DFT results

formula & symmetry & case & theory & remark & result & lab value \\
\hline
Sc4PdNi3(10-10) surface & R-3m, #166 & 5.2 Å film & DFT (PBEsol) & - & calculated Eg 0.00 eV & - \\
Ba2HgPSb & P-1, #2 & neutral interstitial oxygen, 30-atom cell & M05 & - & calculated largest gap near EF 1.696 eV; calculated energy gap between occupied and unoccupied states 1.696 eV & - \\
Ac2NOCl & P3m1, #156 & neutral native nitrogen interstitial, 30-atom cell, from the pure elements & DFT (r2SCAN) & - & defect formation energy 1.68 eV & - \\
tin disulfide & R-3m, #166 & tin-site germanium (site 1 of 2), 1 in 12 & DD-r2SCANH & - & calculated largest gap near EF 2.248 eV; calculated energy gap between occupied and unoccupied states 2.248 eV & undoped SnS2 (P-3m1): band gap 2.17 eV \\
calcium nitride(11-20) surface & P-3m1, #164 & 9.6 Å film & DFT (r2SCAN) & - & specific surface energy 1.06 J/m^2 & - \\
magnesium boron nitride(110) surface & P4/mmm, #123 & 8.7 Å film & hybrid DFT (HSE06) & - & ionization potential (IP) 4.37 eV & - \\
YPt2Al3 & P-3m1, #164 & neutral yttrium-on-platinum antisite defect, 54-atom cell & hybrid DFT (HSE06) & - & DOS within ~0.4 eV of EF 0.299 states/eV per atom & - \\
TiRh7 & Fm-3m, #225 & neutral rhodium-on-titanium antisite defect, 32-atom cell, Ti-rich & SevenNet-0 (machine-learned potential) & - & defect formation energy 3.26 eV & - \\
Ti2CrZn & P4/mmm, #123 & - & DFT (r2SCAN) & - & a-axis length 3.085 Å; unit-cell parameter c 6.141 Å; crystallographic density Dx 6.053 g/cc; nearest-neighbor distance averaged over all atoms 2.631 Å; shortest interatomic distance d_min 2.592 Å & - \\
NaAg3ZrSe2S2 & Cmm2, #35 & - & DFT (PBEsol) & - & hole eff. mass (directional harmonic avg.) 0.661 mₑ; modulus of rigidity (Hill average) 12.71 GPa; E_VRH 34.17 GPa; highest zone-center phonon frequency of the computed cell 372.1 cm⁻¹; formation energy referenced to the P-43m phases of NaAg3ZrSe4 and NaAg3ZrS4 -2.963 meV atom⁻¹; Poisson's ratio from the Hill-averaged bulk and shear moduli 0.344 & - \\
Fe4Co3Pd(100) surface & I4/mmm, #139 & 7.7 Å film & PET-OMat-S (machine-learned potential) & - & specific surface energy 2.10 J/m^2 & - \\
inverse perovskite Sr3GeO(100) surface & Pnma, #62 & 14.2 Å film & DFT (r2SCAN) & - & electron affinity 1.67 eV & - \\
Al6PAs5 & C2 & (100) surface, 12.0 Å film & r2SCAN+D3(BJ) & - & ionization potential (IP) 5.69 eV & - \\
Ti2V3C4 & C2/m & W substituting for V (5-fold site), 1 in 9 & HISS & - & DOS within ~0.4 eV of EF 0.281 states/eV per atom & - \\
Ti2Se3 & R-3, #148 & neutral interstitial hydrogen, 30-atom cell, Ti-rich & DFT (PBEsol) & - & defect formation energy 0.60 eV & - \\
Cs2IrF6 & Fm-3m & neutral Cs vacancy, 36-atom cell & DFT (r2SCAN) & doubtful & DOS within ~0.4 eV of EF 0.404 states/eV per atom; spin polarization near EF -71.27 % & - \\